First-principles data

[DFT-PBEsol] Cs3NaAuI2Cl in Pm: enthalpy of formation = -1.27 eV atom⁻¹
[DFT (r2SCAN)] TiW2Ru5Al2 in P4/mmm: enthalpy of formation = -0.45 eV atom⁻¹
[DFT-PBEsol] CsCuC2 in P4/mmm: enthalpy of formation = 0.36 eV atom⁻¹
[rev-vdW-DF2] Mg3Hf2TiIr3Ga3 in Imm2 (remark: doubtful: it includes the strain energy of another functional's geometry): enthalpy of formation = -0.49 eV atom⁻¹